Simulation summary

When a nanosheet of In6TeSSe4 is calculated with PBE (remark: doubtful), the E_vac − E_VBM is 5.82 eV. We ran LDA on a sheet of BiSb3Se3Te3 (+1% uniaxial strain in its plane, at right angles to a shortest lattice vector) (remark: doubtful) and found that its E_vac − E_VBM is 5.75 eV.